First-principles data

When the Mg–vacancy pair (Mg_C–V_C) in cubic diamond (C) (total magnetic moment 2 μB for q = -2 and 1 μB for q = -3) is calculated with r²SCAN (remark: an unsure charge correction; this method missed its lab check), the (−3/−2) triple acceptor level above the valence band is 3.79 eV and the (−3/−2) triple acceptor level below the conduction band is 0.57 eV.
When S incorporated on the O sublattice (S_O) in monoclinic HfO2 (charge +2, at a 3-fold site of O, C1 symmetry, atom: the defect's S, with 1 O and 3 Hf as neighbours) is calculated with HSE06 at r2SCAN's lattice, the ωE (stiffest axis, all other atoms clamped) is 486 cm⁻¹.
We ran ωB97M-V/C-PCM//B3LYP-D4 on the aqueous cleavage of the Si-C bond of SiF3-CH2NH2 (a cluster model of a low-k film, as made or after a plasma) by HF2⁻ (3 further explicit waters, etchant at 1 mol/L, associative path) (remark: this method missed its lab check) and found that its Gibbs free energy of the first intermediate (adduct) relative to the separated reactants at 25 °C is -52.4 kJ mol⁻¹, its Gibbs energy of the Si–F bond-forming transition state (TS2) at 25 °C measured from the reactants at infinite separation is -29.5 kJ mol⁻¹, its ΔG of the second intermediate vs. separated reactants (adduct, 25 °C) is -74.5 kJ mol⁻¹, its Gibbs energy of the third transition state relative to the separated reactants (Si-C breaks and 3 H transfers, 25 °C) is 47.5 kJ/mol and its product-complex free energy at 25 °C, referenced to the free reactants is -177.2 kJ mol⁻¹.
When SrTiO3(001) (tetragonal, SrO-terminated), bare before adsorption of 2.5 HF per nm² (1.21 nm² supercell) is calculated with r2SCAN+rVV10, the number of back bonds broken in the simulation cell is 0.